{"compound": "N_O in a-InGaZnO4 (cooling rate 270 K/ps)", "system": "in place of an O atom that was bonded to two Zn (1.87, 1.98 Å) and two In (2.08, 2.22 Å)", "method": "HSE06", "remark": "a learned potential made the glass; not checked against measurements, and a related check on crystals missed; one site in one model", "O vacancy filling energy relative to ½N2 (q = 0 empty, q = -1 filled, E_F at the CBM, negative if exothermic) [eV]": 0.29, "O vacancy filling energy relative to ½N2 (q = +2 empty, q = -1 filled, E_F at the CBM, negative if exothermic) [eV]": -0.42}